* alpha-quartz silicon dioxide: DFT-PBEsol total-energy difference E − E_Imma -5.00 meV atom⁻¹